monoclinic Cd4SnSe5 (C2/m), Bi_Cd center (site 1 of 2), 1 out of 12 / r2SCAN meta-GGA / lattice constant a: 7.092 Å / lattice constant b: 4.093 Å / lattice constant c: 16.87 Å / mean distance from the doped site to its 6 nearest neighbours: 2.928 Å / change in volume per atom: 1.983 %
orthorhombic RuRh2NiAl4 (Amm2), Co_Ni center, 1 out of 4 / r2SCAN meta-GGA / lattice constant a: 4.154 Å / lattice constant b: 5.949 Å / lattice constant c: 8.309 Å / mean distance from the doped site to its 8 nearest neighbours: 2.523 Å / change in volume per atom: -0.225 %
tetragonal Ba2ScPd4Sb3 (P-4m2), Bi_Sb center (5-fold site), 16.7% Bi doping / r2SCAN meta-GGA / lattice constant a: 4.688 Å / lattice constant c: 11.14 Å / mean distance from the doped site to its 5 nearest neighbours: 2.843 Å / change in volume per atom: 1.133 %
tetragonal SrCa2Cu2 (P4/mbm), Y_Sr center, 1 out of 6 / r2SCAN meta-GGA / lattice constant a: 7.819 Å / lattice constant c: 4.480 Å / mean distance from the doped site to its 4 nearest neighbours: 3.032 Å / change in volume per atom: -2.052 %
monoclinic HfTiS2Se2 (P2/m), In_Ti center, 1 out of 4 / r2SCAN+D3(BJ) / lattice constant a: 5.930 Å / lattice constant b: 3.635 Å / lattice constant c: 6.241 Å / mean distance from the doped site to its 6 nearest neighbours: 2.664 Å / change in volume per atom: 1.578 %
monoclinic GaCl (C2/m) / r2SCAN+D3(BJ) / lattice constant a: 8.717 Å / lattice constant b: 4.599 Å / lattice constant c: 5.991 Å / density: 3.236 g/cm³ / mean distance to the nearest neighbour: 2.401 Å / β of the conventional cell: 116.0 °
tetragonal Ni12Sn3Bi (P4/mmm) / r2SCAN meta-GGA / lattice constant a: 3.713 Å / lattice constant c: 14.84 Å
cubic Ba2NbIrO6 (Fm-3m), La_Ba center, 1 out of 6 / r2SCAN meta-GGA / lattice constant a: 8.133 Å / mean distance from the doped site to its 12 nearest neighbours: 2.818 Å / change in volume per atom: 0.332 %
trigonal Hf4ZrS10 (P-3m1), Ta_Hf center (site 2 of 2), 1 out of 12 / r2SCAN+D3(BJ) / lattice constant a: 3.618 Å / lattice constant c: 29.34 Å / mean distance from the doped site to its 6 nearest neighbours: 2.486 Å / change in volume per atom: -1.121 %
tetragonal SrCa2Pd2 (P4/mbm), Au_Pd center, 1 out of 12 / r2SCAN meta-GGA / lattice constant a: 7.991 Å / lattice constant c: 4.218 Å / mean distance from the doped site to its 9 nearest neighbours: 3.148 Å / change in volume per atom: 0.568 %
orthorhombic WB, P_B center, 7.14% P doping / r2SCAN meta-GGA / lattice constant a: 3.176 Å / lattice constant b: 8.461 Å / lattice constant c: 3.150 Å / mean distance from the doped site to its 2 nearest neighbours: 2.095 Å / change in volume per atom: 2.293 %
trigonal Ta5Mo (P-3m1) / r2SCAN meta-GGA / lattice constant a: 4.633 Å / lattice constant c: 5.682 Å